Calculated properties

Compound & Symmetry & Theory & Real part of the dielectric function at 633 nm & Imaginary part of the dielectric function at 633 nm \\
\hline
YbZr2H7 & I4mm & DFT (r2SCAN) & 0.20 & 11 \\
Y2Si3 & Cmcm & DFT (r2SCAN) & -4.4 & 20 \\
Ti2Ni2CuAl5 & P4/mbm & DFT (r2SCAN) & -5.9 & 23 \\
ScMnRu2 & P4/mmm & DFT (r2SCAN) & -1.7 & 19 \\
Ti4GaC2Bi & P-6m2 & DFT (r2SCAN) & -1.4 & 19 \\
ordered Mg0.5Zn2.5Ga4 & I-4 & DFT (r2SCAN) & -29 & 50 \\
Li2CuSn2 & I4_1/amd & DFT (r2SCAN) & 4.1 & 6.0 \\
CaHgSn & P63mc & DFT (r2SCAN) & 24 & 38 \\
ZrTi2Ni & Cmcm & DFT (r2SCAN) & -0.82 & 28 \\
LaAl2C2 & P-3m1 & DFT (r2SCAN) & 7.3 & 5.5 \\
SrMgGa & P4/nmm & DFT (r2SCAN) & -5.0 & 25 \\
La3Ni4Ga7 & C2/m & DFT (r2SCAN) & -6.3 & 22 \\
Sr2Cu4Zn5 & C2/m & DFT (r2SCAN) & -16 & 12 \\
Mo2Ni3Pt4 & C2/m & DFT (r2SCAN) & 7.9 & 47 \\
TiNi3Al2 & P4/mmm & DFT (r2SCAN) & 3.4 & 9.1 \\
ScCo2B4 & Immm & DFT (r2SCAN) & 5.6 & 20 \\